DFT results

non-crystalline In-Ga oxide of metal composition In:Ga = 1:1, O atom (bonded to 2 In and 1 Ga; 2.93 Å from the defect) at an O vacancy holding two H (charge 0; as two H on metals; the missing O was bonded to 1 In and 2 Ga; nearest metals Ga at 1.9 Å, Ga at 2.0 Å, In at 2.2 Å, In at 3.2 Å and Ga at 3.2 Å) by HSE06 on r2SCAN geometries (remark: such values missed their lab check; a learned potential made the glass; the sign means little, as η is near 1) → nuclear quadrupole coupling constant C_Q of ¹⁷O 6.09 MHz
the gas-phase dissociative ionization e⁻ + SiCpCl3 → SiCl3⁺ + Cp + 2 e⁻ by r2SCAN-D4//ωB97X-D3(BJ) (remark: not checked against measurements) → thermochemical onset at 0 K 10.87 eV
amorphous Al2O3 with 7.2 OH per nm², reaction O-H* + HfCl4 → O-HfCl3* + HCl at a full inhibitor layer of (dimethylamino)trimethylsilane (bound by SiMe3(NMe2) + H* → SiC3H9* + C2H7N; 2.7 per nm²), less one molecule per cell,, 1.11 nm² cell, gas at 10 Pa by transition-state theory on optB88-vdW//r2SCAN+rVV10 (remark: not checked against measurements; one patch of a glass that a learned potential made; the slab has a lower form; with estimated vibrations) → base-10 logarithm of the per-site net rate in s⁻¹ at 150 °C, assuming no competing reactions 2.6, base-10 logarithm of the per-site net rate in s⁻¹ at 250 °C, assuming no competing reactions 4.0, base-10 logarithm of the per-site net rate in s⁻¹ at 350 °C, assuming no competing reactions 4.1
SiMe3(OMe) adsorbed on fluorinated monoclinic HfO2(-111), with 18.3 F per nm², coverage 0.76 per nm², intact by rev-vdW-DF2//r2SCAN+rVV10 (remark: not checked against measurements; the surface is metastable, as it has a lower form; a bond of the surface opens) → binding energy to the surface (negative if bound) -1.09 eV